Calculated properties

Formula, Symmetry, System, Theory, Remark, Migration energy Em [eV]
Ru, P63/mmc, "jump of one solute Re atom into a neighboring Ru vacancy, 2.64 Å jump with fractional vector 0.33, 0.67, 0.5", GGA-PBEsol, not checked against measurements, 2.42